Simulation summary

Task: estimate the r2SCAN result for ScHfN$_{2}$ [P6$_{3}$/mmc, hexagonal].
Answer: formation energy -2.0 eV per atom

Task: estimate the r2SCAN result for BaIrO$_{3}$ [R$\bar{3}$m, rhombohedral].
Answer: formation energy -1.8 eV per atom

Task: estimate the r2SCAN result for HfZrTi [P63/mmc].
Answer: formation energy 0.0 eV per atom

Q: What does r2SCAN+rVV10 give for Na$_{2}$CeSb$_{2}$Se$_{6}$ [C2/m, monoclinic]?
A: The formation energy is -1.0 eV per atom.

Task: estimate the r2SCAN result for Mg$_{3}$PdPt$_{2}$In$_{3}$ [P$\bar{6}$2m, hexagonal].
Answer: formation energy -0.6 eV per atom

Task: estimate the r2SCAN+rVV10 result for C$_{8}$H$_{14}$N$_{4}$O$_{4}$ [P$\bar{1}$, triclinic].
Answer: formation energy -0.4 eV per atom

Task: estimate the r2SCAN result for Ni2InAl [P63/mmc].
Answer: formation energy -0.4 eV per atom

Q: What does r2SCAN+rVV10 give for NH$_{4}$AgMoSe$_{4}$ [P1, triclinic]?
A: The formation energy is -0.4 eV per atom.

Q: What does r2SCAN+U give for Li$_{4}$NiTaO$_{6}$ [C2, monoclinic]?
A: The formation energy is -2.3 eV per atom.

Q: What does r2SCAN give for Sc$_{3}$Mg$_{3}$PdPt$_{2}$ [P$\bar{6}$2m, hexagonal]?
A: The formation energy is -0.8 eV per atom.

Q: What does r2SCAN give for Mn4Ni15Ga [P4/mmm]?
A: The formation energy is -0.2 eV per atom.

Q: What does r2SCAN give for YCoSi [I4/mmm, tetragonal]?
A: The formation energy is -0.7 eV per atom.

Q: What does r2SCAN give for La$_{2}$Ag$_{3}$AuGa$_{4}$ [P$\bar{4}$m2, tetragonal]?
A: The formation energy is -0.5 eV per atom.

Q: What does r2SCAN give for MgPt$_{2}$Cu [P4/mmm, tetragonal]?
A: The formation energy is -0.6 eV per atom.

Task: estimate the r2SCAN+rVV10 result for Cs$_{2}$BaSn$_{2}$Se$_{4}$ [C2/m, monoclinic].
Answer: formation energy -1.3 eV per atom

Task: estimate the r2SCAN result for La$_{2}$CrB$_{10}$ [Pbam, orthorhombic].
Answer: formation energy -0.6 eV per atom

Task: estimate the r2SCAN result for Mg$_{2}$Rh$_{3}$Ga [Cmmm, orthorhombic].
Answer: formation energy -0.6 eV per atom

Task: estimate the r2SCAN+rVV10 result for C$_{18}$H$_{20}$CuN$_{6}$O$_{8}$ [P$\bar{1}$, triclinic].
Answer: formation energy -0.4 eV per atom

Q: What does r2SCAN give for Li$_{3}$MnPdO$_{6}$ [C2, monoclinic]?
A: The formation energy is -1.6 eV per atom.

Q: What does r2SCAN give for Sr$_{3}$Ni$_{4}$Sn$_{4}$ [I$\bar{4}$3m, cubic]?
A: The formation energy is -0.4 eV per atom.

Q: What does r2SCAN+rVV10 give for CaLa5Te8 [I-4]?
A: The formation energy is -1.9 eV per atom.

Task: estimate the r2SCAN result for MoPd$_{4}$Pt$_{3}$ [Pmmn, orthorhombic].
Answer: formation energy -0.2 eV per atom

Q: What does r2SCAN+rVV10 give for C$_{12}$H$_{16}$AuNS [P$\bar{1}$, triclinic]?
A: The formation energy is 0.0 eV per atom.

Q: What does r2SCAN give for LaMg$_{2}$Pd$_{4}$Zn [R$\bar{3}$m, rhombohedral]?
A: The formation energy is -0.7 eV per atom.